Relaxed structures from a DFT study of Ni on Si's site at the C core of the Frank partial of vacancy type in SiC (P63mc)

They can include metastable forms and reference structures, such as a clean host or a free molecule. Learned potentials proposed many of the starting structures, and made any amorphous part.

The defect in the dipole's cell (C360NiSi359, net moment 2 μB), relaxed in r2SCAN:
720
Lattice="15.9459 -19.0004 0.0069 16.0182 19.0004 0.1043 0 0 12.3107" pbc="T T T"
C 15.936 -9.073 0.032
Si 19.473 -8.43 0.05
C 14.198 -6.49 0.049
C 21.252 -8.989 0.053
C 19.481 -6.543 0.072
Si 15.983 -5.93 0.067
Si 21.237 -5.863 0.075
C 16.032 -4.059 0.103
C 21.253 -3.997 0.094
C 10.717 -3.723 0.063
Si 17.795 -3.437 0.109
Si 12.553 -3.343 0.1
C 17.872 -1.563 0.149
C 8.977 2.867 0.118
Si 10.728 3.749 0.149
Si 21.247 3.99 0.146
Si 16.03 4.057 0.15
C 10.687 5.607 0.114
Si 7.113 5.76 0.067
C 16.009 5.93 0.122
C 21.274 5.85 0.106
Si 12.456 6.376 0.116
Si 17.769 6.571 0.115
C 7.126 7.665 0.063
C 12.468 8.254 0.095
C 17.768 8.463 0.091
Si 10.66 8.686 0.086
Si 15.991 9.079 0.09
C 10.664 10.566 0.065
C 12.691 -1.515 0.182
Si 10.982 -0.877 0.227
Si 16.132 -0.935 0.158
Si 21.358 -0.913 0.15
C 16.121 0.93 0.189
Si 14.385 1.55 0.201
Si 19.538 1.551 0.22
C 14.291 3.409 0.158
C 19.491 3.422 0.154
C 11.013 0.912 0.277
C 21.274 0.916 0.302
Si 9.186 1.03 0.364
Ni 6.378 0.332 1.26
C 25.258 0.461 1.347
C 8.005 -3.346 1.402
Si 4.464 -2.288 1.432
C 4.445 -0.382 1.409
Si 0.789 0.324 1.436
C 16.782 -16.751 1.477
C 18.617 -14.193 1.526
C 13.233 -14.038 1.503
Si 15.032 -13.488 1.517
C 15.042 -11.569 1.545
C 9.73 -11.101 1.519
Si 13.287 -10.824 1.537
C 7.945 -8.392 1.501
Si 11.516 -8.153 1.539
C 6.166 -5.682 1.479
Si 7.973 -5.245 1.46
C 2.629 -2.909 1.452
Si 24.228 -1.103 1.54
C 30.89 -0.305 1.543
Si 27.185 0.531 1.481
C 6.347 2.442 1.514
Si 2.666 2.881 1.482
Si 20.403 -13.502 1.553
C 20.399 -11.574 1.576
Si 18.606 -10.99 1.564
C 18.597 -9.091 1.582
C 13.267 -8.932 1.555
C 23.925 -8.742 1.601
Si 16.83 -8.455 1.578
Si 22.118 -8.301 1.597
C 16.845 -6.566 1.603
C 22.118 -6.433 1.611
C 11.523 -6.272 1.556
Si 18.611 -5.934 1.614
Si 13.342 -5.836 1.59
Si 23.866 -5.708 1.601
C 18.647 -4.062 1.641
C 13.4 -3.986 1.635
C 23.844 -3.888 1.598
Si 15.184 -3.419 1.647
Si 20.397 -3.403 1.642
Si 9.818 -3.038 1.601
Si 25.498 -2.975 1.593
C 29.11 -2.933 1.569
C 27.364 2.521 1.565
Si 29.187 3.026 1.579
Si 8.015 3.345 1.633
Si 23.876 3.799 1.578
C 8.038 5.247 1.618
C 23.932 5.645 1.589
Si 25.753 6.001 1.603
Si 9.776 6.109 1.645
Si 20.414 6.508 1.643
C 9.799 7.99 1.627
Si 7.982 8.381 1.606
C 15.123 8.423 1.634
C 20.417 8.389 1.622
Si 23.993 8.719 1.609
Si 13.329 8.943 1.63
Si 18.655 9.077 1.625
C 13.32 10.842 1.608
C 18.642 10.976 1.607
Si 11.512 11.301 1.602
Si 22.201 11.41 1.603
Si 16.858 11.634 1.605
C 11.497 13.216 1.59
C 16.842 13.553 1.585
Si 13.219 14.089 1.582
Si 18.639 14.175 1.58
Si 14.973 16.756 1.558
C 15.275 -1.554 1.694
C 20.49 -1.542 1.683
Si 13.547 -0.918 1.717
Si 18.731 -0.936 1.692
C 13.552 0.925 1.746
C 18.693 0.928 1.748
Si 16.956 1.562 1.727
C 11.673 3.319 1.698
C 16.893 3.438 1.692
C 22.091 3.359 1.689
Si 13.406 3.99 1.691
Si 18.64 4.056 1.689
C 13.369 5.841 1.66
C 18.639 5.931 1.657
Si 15.124 6.537 1.656
C 9.919 -1.199 1.774
Si 11.81 1.506 1.791
Si 22.166 1.514 1.88
C 8.693 -0.139 2.043
C 7.347 -0.611 2.627
Si 24.478 1.275 2.833
Si 7.186 -2.559 2.905
Si 3.554 0.304 2.928
C 14.039 -16.691 3.009
Si 15.873 -16.097 3.02
Si 12.382 -13.299 3.047
Si 8.848 -7.858 3.041
C 8.836 -5.961 3.019
Si 5.312 -4.954 3.011
C 5.349 -3.013 2.975
C 1.701 -0.323 2.974
C 28.058 -0.27 3.043
C 3.583 2.246 3.013
Si 5.396 2.952 3.029
C 15.913 -14.171 3.052
Si 17.712 -13.552 3.068
C 17.717 -11.632 3.097
C 12.384 -11.385 3.072
Si 15.943 -10.968 3.089
Si 21.262 -10.876 3.125
Si 10.637 -10.573 3.061
C 15.936 -9.072 3.11
C 21.252 -8.989 3.131
C 10.602 -8.682 3.071
Si 14.179 -8.368 3.101
Si 19.473 -8.43 3.128
Si 24.799 -8.037 3.142
C 14.198 -6.489 3.126
C 19.482 -6.542 3.149
C 24.801 -6.167 3.139
Si 15.983 -5.929 3.145
Si 10.663 -5.581 3.094
Si 26.523 -5.266 3.136
C 10.711 -3.715 3.142
Si 22.992 -3.315 3.137
C 26.493 -3.337 3.129
Si 28.159 -2.332 3.103
C 23.155 -1.419 3.111
Si 29.959 0.356 3.078
C 24.697 3.093 3.095
Si 26.543 3.324 3.114
C 5.371 4.911 3.097
C 26.601 5.246 3.137
Si 7.113 5.762 3.145
Si 23.073 6.328 3.14
C 7.126 7.667 3.144
C 23.076 8.201 3.146
C 10.664 10.566 3.144
C 21.304 10.843 3.145
C 15.975 10.981 3.148
Si 14.175 11.553 3.143
Si 19.538 11.585 3.143
C 14.148 13.494 3.124
C 19.528 13.503 3.123
Si 15.93 14.189 3.12
C 15.902 16.117 3.101
Si 17.728 16.753 3.089
Si 21.237 -5.863 3.153
C 16.032 -4.059 3.18
C 21.254 -3.997 3.172
Si 17.795 -3.436 3.186
Si 12.548 -3.341 3.176
C 17.871 -1.563 3.225
Si 16.131 -0.935 3.234
Si 21.358 -0.913 3.228
C 8.982 2.875 3.188
C 14.29 3.409 3.234
C 19.491 3.422 3.232
Si 10.727 3.751 3.224
Si 21.247 3.99 3.224
Si 16.029 4.057 3.227
C 10.688 5.608 3.19
C 16.008 5.93 3.199
C 21.274 5.85 3.184
Si 12.456 6.376 3.195
Si 17.769 6.571 3.192
C 12.468 8.255 3.174
C 17.768 8.463 3.169
Si 10.66 8.686 3.164
Si 21.32 8.954 3.157
Si 15.991 9.079 3.168
C 12.675 -1.513 3.251
Si 10.96 -0.879 3.297
C 11.012 0.909 3.348
C 16.118 0.93 3.264
Si 14.381 1.55 3.274
Si 19.538 1.552 3.297
C 21.274 0.917 3.38
Si 9.194 1.037 3.46
Si 6.31 0.256 4.269
C 4.48 -0.355 4.44
C 25.257 0.461 4.425
Si 7.973 -5.241 4.542
C 8.003 -3.34 4.486
C 2.629 -2.901 4.527
Si 4.458 -2.305 4.501
Si 0.781 0.325 4.513
C 16.779 -16.751 4.556
C 18.614 -14.193 4.605
C 13.232 -14.038 4.581
Si 15.031 -13.488 4.595
Si 20.399 -13.498 4.634
C 15.042 -11.569 4.623
C 9.73 -11.101 4.597
Si 18.605 -10.989 4.644
Si 13.286 -10.824 4.615
C 13.267 -8.932 4.632
C 7.945 -8.392 4.58
Si 11.516 -8.152 4.616
C 11.523 -6.269 4.633
C 6.166 -5.681 4.557
C 29.109 -2.933 4.647
Si 24.228 -1.103 4.618
C 30.886 -0.306 4.624
Si 27.185 0.531 4.56
C 6.338 2.302 4.556
C 27.364 2.52 4.643
Si 2.662 2.882 4.553
Si 14.972 16.756 4.636
C 20.397 -11.573 4.659
C 18.597 -9.09 4.66
C 23.925 -8.742 4.68
Si 16.83 -8.455 4.655
Si 22.119 -8.301 4.675
C 16.845 -6.566 4.68
C 22.119 -6.433 4.689
Si 18.611 -5.935 4.691
Si 13.342 -5.834 4.667
Si 23.867 -5.708 4.679
C 18.647 -4.062 4.718
C 13.399 -3.984 4.71
C 23.844 -3.888 4.676
Si 15.183 -3.419 4.723
Si 20.397 -3.403 4.719
Si 9.818 -3.021 4.685
Si 25.498 -2.975 4.671
Si 29.187 3.026 4.657
Si 8.029 3.314 4.705
Si 23.876 3.799 4.655
C 8.027 5.224 4.695
C 23.932 5.645 4.667
C 13.37 5.84 4.738
C 18.639 5.931 4.735
Si 25.753 6.001 4.68
Si 9.775 6.101 4.721
Si 15.124 6.536 4.734
Si 20.414 6.508 4.721
C 9.797 7.984 4.705
Si 7.981 8.38 4.684
C 15.123 8.422 4.712
C 20.416 8.389 4.7
Si 23.993 8.719 4.687
Si 13.329 8.943 4.708
Si 18.655 9.077 4.703
C 13.32 10.842 4.686
C 18.642 10.975 4.686
Si 11.512 11.301 4.68
Si 22.202 11.41 4.681
Si 16.859 11.634 4.683
C 11.497 13.216 4.668
C 16.842 13.556 4.663
Si 13.218 14.089 4.66
Si 18.64 14.174 4.656
C 15.271 -1.553 4.768
C 20.49 -1.542 4.76
Si 13.542 -0.918 4.79
Si 18.731 -0.936 4.768
C 13.555 0.924 4.819
C 18.693 0.928 4.825
Si 16.955 1.562 4.802
C 11.674 3.317 4.772
C 16.893 3.438 4.769
C 22.091 3.359 4.767
Si 13.406 3.989 4.767
Si 18.639 4.056 4.766
C 9.942 -1.184 4.872
Si 11.813 1.502 4.865
Si 22.166 1.514 4.958
C 8.761 -0.073 5.117
C 7.286 -0.557 5.633
Si 24.477 1.275 5.911
C 5.348 -3.002 6.05
Si 7.181 -2.512 5.969
C 1.715 -0.323 6.043
Si 3.56 0.309 6.008
C 14.039 -16.691 6.088
Si 15.872 -16.097 6.098
C 15.912 -14.171 6.13
Si 17.711 -13.553 6.146
Si 12.382 -13.299 6.124
C 12.383 -11.385 6.15
Si 10.637 -10.573 6.138
C 10.602 -8.682 6.148
Si 8.849 -7.857 6.118
C 8.837 -5.959 6.096
Si 5.315 -4.949 6.088
C 28.057 -0.27 6.122
C 3.583 2.241 6.087
Si 5.397 2.918 6.106
C 17.716 -11.633 6.175
Si 15.942 -10.969 6.167
Si 21.263 -10.877 6.203
C 15.936 -9.073 6.187
C 21.253 -8.99 6.21
Si 14.18 -8.368 6.178
Si 19.473 -8.431 6.205
Si 24.799 -8.038 6.22
C 14.199 -6.489 6.203
C 19.482 -6.543 6.227
C 24.801 -6.167 6.217
Si 15.984 -5.93 6.222
Si 21.237 -5.863 6.23
Si 10.664 -5.578 6.17
Si 26.523 -5.266 6.214
C 21.253 -3.997 6.25
C 10.713 -3.713 6.218
Si 22.992 -3.315 6.214
C 26.493 -3.337 6.207
Si 28.159 -2.332 6.181
C 23.155 -1.418 6.189
Si 29.959 0.356 6.158
C 24.697 3.093 6.173
Si 26.543 3.324 6.192
C 5.379 4.88 6.161
C 26.601 5.246 6.215
Si 7.114 5.752 6.222
Si 23.073 6.327 6.217
C 7.126 7.659 6.221
C 23.075 8.201 6.224
C 17.768 8.463 6.247
Si 10.66 8.683 6.241
Si 21.32 8.954 6.235
Si 15.991 9.079 6.246
C 10.664 10.565 6.221
C 21.304 10.844 6.223
C 15.975 10.982 6.226
Si 14.176 11.554 6.221
Si 19.539 11.586 6.22
C 14.149 13.495 6.202
C 19.53 13.507 6.2
Si 15.93 14.189 6.198
C 15.904 16.118 6.178
Si 17.729 16.752 6.168
C 16.033 -4.059 6.256
Si 17.796 -3.437 6.263
Si 12.552 -3.34 6.254
C 17.872 -1.563 6.301
C 12.69 -1.513 6.334
Si 16.132 -0.935 6.308
Si 21.358 -0.913 6.305
C 16.121 0.93 6.339
Si 14.385 1.549 6.349
C 8.986 2.867 6.27
C 14.29 3.409 6.311
C 19.49 3.421 6.309
Si 10.731 3.748 6.302
Si 21.247 3.989 6.301
Si 16.03 4.056 6.304
C 10.688 5.605 6.268
C 21.274 5.85 6.262
C 16.009 5.929 6.277
Si 12.457 6.376 6.272
Si 17.769 6.571 6.27
C 12.468 8.254 6.251
Si 10.98 -0.874 6.381
C 11.042 0.915 6.436
Si 19.537 1.551 6.374
C 21.273 0.916 6.458
Si 9.226 1.03 6.541
Si 6.338 0.243 7.37
C 4.489 -0.354 7.515
C 25.257 0.461 7.503
C 16.782 -16.752 7.633
C 6.168 -5.676 7.634
Si 7.974 -5.23 7.615
C 8.003 -3.322 7.555
C 2.631 -2.9 7.605
Si 4.46 -2.305 7.581
Si 0.791 0.325 7.592
Si 27.185 0.531 7.638
C 6.345 2.293 7.637
Si 2.663 2.88 7.634
C 18.616 -14.197 7.682
C 13.232 -14.038 7.659
Si 15.031 -13.488 7.673
Si 20.404 -13.513 7.708
C 15.041 -11.569 7.7
C 20.4 -11.583 7.732
C 9.73 -11.101 7.674
Si 18.607 -10.993 7.72
Si 13.286 -10.824 7.693
C 18.599 -9.093 7.738
C 13.268 -8.932 7.71
Si 16.83 -8.456 7.733
C 7.945 -8.392 7.656
Si 11.517 -8.152 7.693
C 11.525 -6.271 7.708
Si 13.343 -5.836 7.743
Si 25.498 -2.975 7.749
C 29.111 -2.932 7.725
Si 24.228 -1.103 7.695
C 30.894 -0.305 7.7
C 27.364 2.521 7.721
Si 29.187 3.026 7.735
Si 23.876 3.799 7.733
C 23.931 5.645 7.744
C 11.497 13.216 7.746
C 16.844 13.557 7.741
Si 13.219 14.09 7.738
Si 18.641 14.175 7.735
Si 14.974 16.756 7.715
C 23.926 -8.744 7.757
Si 22.119 -8.301 7.753
C 16.845 -6.566 7.758
C 22.119 -6.433 7.766
Si 18.611 -5.935 7.769
Si 23.867 -5.708 7.757
C 18.647 -4.062 7.796
C 13.404 -3.986 7.786
C 23.844 -3.888 7.754
Si 15.187 -3.419 7.8
Si 20.397 -3.403 7.797
Si 9.821 -3.02 7.76
C 15.282 -1.555 7.845
C 20.489 -1.542 7.838
Si 18.73 -0.936 7.846
Si 8.033 3.311 7.783
C 16.892 3.438 7.847
C 22.091 3.359 7.845
Si 13.409 3.991 7.846
Si 18.639 4.055 7.844
C 8.028 5.22 7.773
C 13.371 5.841 7.815
C 18.639 5.931 7.812
Si 25.753 6.001 7.758
Si 9.776 6.099 7.799
Si 15.125 6.537 7.812
Si 20.413 6.508 7.799
C 9.797 7.982 7.782
Si 7.981 8.377 7.761
C 15.123 8.423 7.789
C 20.417 8.39 7.777
Si 23.993 8.719 7.764
Si 13.329 8.943 7.786
Si 18.655 9.078 7.781
C 13.32 10.842 7.764
C 18.642 10.976 7.763
Si 11.512 11.3 7.758
Si 22.203 11.413 7.759
Si 16.859 11.635 7.76
Si 13.558 -0.918 7.867
C 13.571 0.925 7.9
C 18.692 0.928 7.903
Si 11.836 1.508 7.945
Si 16.954 1.562 7.881
C 11.678 3.321 7.853
C 9.953 -1.186 7.952
Si 22.165 1.514 8.036
C 8.763 -0.093 8.197
C 7.301 -0.569 8.716
Si 24.477 1.275 8.989
C 5.353 -3 9.129
Si 7.188 -2.514 9.052
C 1.725 -0.323 9.123
Si 3.572 0.309 9.095
C 14.041 -16.691 9.165
Si 15.875 -16.097 9.178
C 15.913 -14.172 9.207
Si 17.712 -13.555 9.224
Si 12.381 -13.299 9.202
C 12.384 -11.385 9.227
Si 15.942 -10.969 9.245
Si 10.637 -10.573 9.216
C 10.603 -8.682 9.225
Si 8.849 -7.857 9.193
C 8.84 -5.961 9.168
Si 10.667 -5.583 9.245
Si 5.317 -4.947 9.166
C 28.059 -0.269 9.199
Si 29.962 0.356 9.235
C 3.588 2.24 9.167
Si 5.4 2.915 9.19
C 5.382 4.877 9.239
Si 17.734 16.753 9.249
C 17.716 -11.634 9.252
Si 21.263 -10.879 9.278
C 15.937 -9.073 9.265
C 21.253 -8.991 9.286
Si 14.18 -8.368 9.256
Si 19.474 -8.431 9.283
Si 24.799 -8.038 9.297
C 14.198 -6.489 9.281
C 19.482 -6.543 9.305
C 24.801 -6.167 9.294
Si 15.984 -5.93 9.3
Si 21.237 -5.863 9.308
Si 26.523 -5.266 9.291
C 16.032 -4.059 9.335
C 21.253 -3.997 9.327
C 10.722 -3.72 9.29
Si 17.796 -3.437 9.341
Si 12.558 -3.343 9.329
Si 22.991 -3.315 9.292
C 26.494 -3.336 9.285
Si 28.16 -2.332 9.258
C 23.154 -1.418 9.266
C 24.696 3.093 9.251
Si 26.543 3.324 9.269
C 26.6 5.246 9.293
C 10.688 5.606 9.346
Si 7.115 5.751 9.3
C 21.274 5.85 9.339
Si 23.073 6.328 9.295
Si 12.457 6.376 9.35
Si 17.769 6.571 9.348
C 7.126 7.658 9.298
C 23.076 8.201 9.301
C 12.468 8.254 9.329
C 17.768 8.464 9.324
Si 10.66 8.683 9.319
Si 21.321 8.955 9.312
Si 15.992 9.079 9.324
C 10.664 10.565 9.299
C 21.305 10.845 9.3
C 15.975 10.982 9.303
Si 14.176 11.554 9.299
Si 19.54 11.588 9.298
C 14.15 13.495 9.28
C 19.532 13.508 9.278
Si 15.932 14.19 9.277
C 15.907 16.119 9.256
C 17.873 -1.564 9.381
C 12.708 -1.517 9.407
Si 11.006 -0.877 9.449
Si 16.133 -0.936 9.389
Si 21.357 -0.913 9.383
C 16.122 0.929 9.422
Si 14.387 1.549 9.433
C 8.989 2.867 9.35
C 14.291 3.409 9.391
C 19.49 3.421 9.387
Si 10.735 3.75 9.381
Si 21.247 3.989 9.379
Si 16.03 4.056 9.383
C 16.009 5.929 9.355
C 11.057 0.914 9.506
C 21.273 0.917 9.535
Si 19.536 1.551 9.452
Si 9.251 1.035 9.603
Si 6.335 0.267 10.5
C 8.02 -3.347 10.627
C 4.505 -0.352 10.609
C 25.258 0.461 10.58
C 16.785 -16.751 10.711
C 13.232 -14.038 10.736
C 7.946 -8.392 10.733
C 6.17 -5.678 10.711
Si 7.979 -5.242 10.689
C 2.636 -2.897 10.685
Si 4.47 -2.303 10.664
Si 0.795 0.325 10.672
Si 27.186 0.531 10.715
C 6.348 2.3 10.728
Si 2.669 2.878 10.719
C 18.618 -14.197 10.759
Si 15.032 -13.488 10.75
Si 20.403 -13.506 10.784
C 15.042 -11.569 10.778
C 20.399 -11.577 10.806
C 9.73 -11.101 10.752
Si 18.606 -10.991 10.796
Si 13.287 -10.824 10.77
C 18.598 -9.091 10.815
C 13.268 -8.932 10.788
C 23.925 -8.743 10.834
Si 16.83 -8.455 10.811
Si 22.119 -8.301 10.83
Si 11.516 -8.153 10.771
C 16.845 -6.566 10.836
C 22.119 -6.433 10.844
C 11.524 -6.272 10.787
Si 18.611 -5.935 10.846
Si 13.342 -5.836 10.822
Si 23.867 -5.708 10.834
C 23.844 -3.888 10.831
Si 9.835 -3.038 10.831
Si 25.498 -2.975 10.826
C 29.111 -2.932 10.802
Si 24.228 -1.103 10.773
C 30.895 -0.305 10.776
C 27.365 2.521 10.798
Si 29.188 3.026 10.813
Si 23.876 3.799 10.811
C 23.931 5.645 10.822
Si 25.753 6.002 10.836
Si 7.981 8.38 10.838
Si 23.994 8.72 10.841
C 13.32 10.842 10.841
C 18.643 10.977 10.841
Si 11.512 11.301 10.835
Si 22.203 11.413 10.836
Si 16.86 11.635 10.838
C 11.497 13.216 10.823
C 16.845 13.558 10.819
Si 13.219 14.09 10.815
Si 18.644 14.177 10.814
Si 14.975 16.757 10.793
C 18.647 -4.062 10.874
C 13.402 -3.986 10.867
Si 15.185 -3.419 10.88
Si 20.397 -3.403 10.875
C 15.279 -1.554 10.927
C 20.49 -1.542 10.916
Si 18.731 -0.936 10.925
Si 8.031 3.315 10.864
C 11.675 3.32 10.934
C 16.893 3.438 10.925
C 22.091 3.359 10.922
Si 13.408 3.99 10.925
Si 18.64 4.055 10.922
C 8.027 5.223 10.851
C 13.37 5.841 10.893
C 18.639 5.931 10.89
Si 9.775 6.1 10.878
Si 15.124 6.537 10.889
Si 20.414 6.508 10.876
C 9.797 7.984 10.86
C 15.123 8.423 10.867
C 20.417 8.39 10.855
Si 13.329 8.943 10.863
Si 18.655 9.078 10.859
C 9.999 -1.207 11.009
Si 13.552 -0.919 10.951
C 13.563 0.924 10.984
C 18.693 0.928 10.982
Si 11.824 1.506 11.029
Si 16.956 1.562 10.961
Si 22.166 1.514 11.113
C 8.809 -0.168 11.226
C 7.44 -0.668 11.639
Si 7.204 -2.536 12.121
Si 24.478 1.275 12.066
C 14.041 -16.691 12.242
C 8.838 -5.964 12.25
Si 5.319 -4.944 12.244
C 5.362 -2.996 12.207
C 1.722 -0.322 12.201
Si 3.593 0.306 12.2
Si 15.875 -16.097 12.254
C 15.913 -14.171 12.285
Si 17.713 -13.553 12.301
Si 12.382 -13.299 12.28
C 17.717 -11.633 12.329
C 12.384 -11.385 12.305
Si 15.943 -10.969 12.322
Si 10.638 -10.573 12.294
C 10.602 -8.683 12.303
Si 14.18 -8.368 12.334
Si 8.849 -7.859 12.272
Si 10.666 -5.586 12.326
Si 28.159 -2.332 12.336
C 23.155 -1.419 12.344
C 28.059 -0.269 12.276
Si 29.961 0.356 12.311
C 3.593 2.244 12.25
Si 5.407 2.929 12.293
C 24.697 3.093 12.328
Si 26.543 3.324 12.347
C 5.376 4.901 12.311
C 15.906 16.118 12.334
Si 17.735 16.754 12.329
Si 21.262 -10.877 12.355
Si 24.799 -8.037 12.374
C 24.801 -6.167 12.372
Si 26.523 -5.266 12.368
Si 22.992 -3.315 12.37
C 26.494 -3.336 12.362
C 26.601 5.246 12.37
Si 23.073 6.328 12.373
C 23.076 8.202 12.379
Si 21.321 8.954 12.389
C 21.304 10.844 12.377
C 15.975 10.982 12.38
Si 14.176 11.554 12.376
Si 19.54 11.588 12.376
C 14.149 13.495 12.357
C 19.534 13.509 12.356
Si 15.931 14.19 12.354
